Computed values

| Compound | Space group | System | Functional | Remark | Result |
|---|---|---|---|---|---|
| I-substituted cubic ZnS (F-43m) ([I] = 1.6×10²¹ cm⁻³, 6.25% of S sites) | - | regularly spaced neutral dopants, constrained to the pristine r2SCAN cell, no SO coupling | LAK on r²SCAN geometries | the same calculation in HSE06 missed its lab check | calculated change in the gap between the host-like VBM and CBM on doping -0.107 eV |
| surface-hydroxylated anatase TiO2(001) (4.7 OH_t/nm²) | - | Zr atom (in C6H18N3Zr; bonded to 3 N, and to 3 O of the surface) of the adsorbed product of the step O-H* + Zr(NMe2)4 → O-Zr(NMe2)3* + HNMe2, at a coverage of 0.78/nm² | r²SCAN+rVV10 | the real surface's full reconstruction is left out; the product may have lower forms | Zr-N bond length (min) 2.07 Å; longest Zr–N bond length 2.36 Å; shortest Zr–O_surf bond distance 1.98 Å; longest Zr–O bond length to the surface 2.29 Å; vertical distance above the highest heavy atom of the adsorbate-free surface 0.4 Å |
| Si(100)-(2×1) with one OH and one H coadsorbed on each dimer in a non-alternating arrangement along the row | - | C atom (in a molecule with no bond to the surface; bonded to O and 2 C) of intact adsorbed acetone, at a coverage of 0.85/nm² | PBEsol ΔSCF on r²SCAN+rVV10 geometries | not checked against measurements; the surface is metastable, as it has a lower form; at best metastable, as a reacted form is lower; less sure, as electrons probably drifted into a level that the hole pulls down; a charge-transfer final state, so the main line may lie higher | core-level C 1s binding-energy shift (relative to C bonded to O and 2 C in gaseous acetone) -1.98 eV |
| Ru(Me-amd)2(CO)2 adsorbed on Ru/Si-terminated CsCl-type RuSi(110) | - | Me-amd: N,N'-dimethylacetamidinate | detailed balance with unit sticking on r²SCAN+rVV10//rev-vdW-DF2 | the same calculation in rev-vdW-DF2 missed its lab check on binding energies | log₁₀ of the desorption rate coefficient in s⁻¹ at 200 °C 6.7 |
| Si2Cl6 on Si-terminated tetragonal MoSi2(112) in the presence of preadsorbed fluorine (12.1 × 10¹⁴ atoms/cm²) | - | A = 1.24 nm² | rev-vdW-DF2 | this method missed its lab check on clean surfaces; the surface itself rearranges; may include a further rebuilding of the surface | adsorption energy E_ads (negative = bound) -0.58 eV; E_ads − E_ads(clean surface), positive if weaker 0.00 eV |
| Y2Si2O7 in non-crystalline form | - | one He atom, at one cell's bottleneck, in a ring of 3 Y, 1 Si and 4 O atoms, centred 1.77 Å from the nearest atom of the undisturbed glass, closest contact He to O 2.12 Å | PBE0-D3(BJ) on r²SCAN+rVV10 geometries | not checked against measurements; a learned potential made the glass; bonds of the glass change | permeation barrier (highest point on the lowest-barrier path through the glass, relative to the free gas) 0.89 eV; overall diffusion barrier along the optimal minimum-energy path (MEP) through the glass, referenced to the lowest-energy site 0.86 eV |
| one Se atom on free-standing monolayer h-BN with a 21.8° tilt grain boundary of pentagons and heptagons containing B–B bonds | - | relaxed defect not equivalent on both faces, the upper face chosen by convention | r²SCAN+rVV10 | barely checked against measurements | binding energy at the most stable site (relative to the free atom, positive if bound) 2.52 eV; deepest-site energy with respect to the adsorbed atom on the undefected layer -2.07 eV |
| amorphous SiO2 with 4.1 × 10¹⁴ OH groups/cm² | - | reaction O-H* + O-Ti(C5Me5)(OMe)2* → (O)2Ti(C5Me5)(OMe)* + MeOH (later ligand exchange; following O-H* + Ti(C5Me5)(OMe)3 → O-Ti(C5Me5)(OMe)2* + MeOH; the grafted Ti is bonded to one O of the surface), simulation cell of area 1.45 nm² | r²SCAN+rVV10 | not checked against measurements; may be largely strain; one patch of a glass that a learned potential made | ΔE_rxn (to separated products) 1.05 eV; surface reaction energy before desorption of the gaseous product 0.92 eV; E_des of the gas-phase product 0.13 eV |
| Ge(111), with one H on each top Ge atom | - | etch step (*Ge)GeCl3 + HF(g) → *GeH + GeCl3F(g) (HF breaking the last Ge-Ge back bond), 1.25 nm² cell | RPBE//r²SCAN+rVV10 | not checked against measurements | adsorption energy E_ads before reaction (negative = exothermic) -0.04 eV; energy of reaction for infinitely separated reactants and products 0.00 eV; energy of reaction from infinitely separated reactants to surface-bound products prior to desorption 0.17 eV; desorption energy E_des of the volatile product -0.18 eV |
| Al7BN8 | Cm, #8 | substitutional Pd on the B site, alloy with ordered site occupancies | r²SCAN with HSE06 band edges | less sure for a partly filled d or f shell; the host's gap may be too narrow | triple acceptor level (−2/−3) above Ev 4.06 eV; triple acceptor level (−2/−3) below Ec 1.03 eV |
| amorphous phase of In-Ga-Zn-O with 3:2:1 cation stoichiometry | - | O atom (bonded to 3 In and 1 Ga at 1.98 to 2.29 Å), sample 3, generated by quenching, no defect introduced | r²SCAN with semicore states | such values missed their lab check; a learned potential made the glass | ¹⁷O quadrupolar coupling constant C_Q 3.22 MHz |
| gas-phase reaction TaF5(AsH3) → TaF5 + AsH3 | - | - | a collision-limit estimate on ωB97M(2)//PBE0-D3(BJ) | not checked against measurements | upper limit of log10 k∞ (k∞ in s⁻¹) at 200 °C 11.7; upper limit of log10 k∞ (k∞ in s⁻¹) at 300 °C 12.6 |